DFT results

| formula | symmetry | case | method | migration barrier for 3D diffusion [eV] |
|---|---|---|---|---|
| BN | F4̄3m | Inᵢ migration, zinc-blende, +1 charge state | r2SCAN | 6.35 |
| YOF | R3̄m | Brᵢ migration, rhombohedral, +1 charge state | r2SCAN | 1.84 |